formula; case; theory; remark; Bader charge of Ir (ground state) [e]; Bader charge of Ir (with the core hole, counting its charge) [e]; range of the initial-state Ir 4f7/2 shifts over the like atoms (highest less lowest) [eV]
Ir(111) with a quarter monolayer of O adsorbed at fcc hollows in a (2×2) pattern; "surface Ir atom (bonded to 9 Ir, and to I of the adsorbate; 1.3 Å below the adsorbate-free surface's top heavy atom; one of 3 alike) beside reacted HI (split into I (on Ir) and H (on O)), coverage 0.98 per nm²"; r2SCAN on r2SCAN+rVV10 geometries; other products may be lower; -0.04; -0.19; 0.29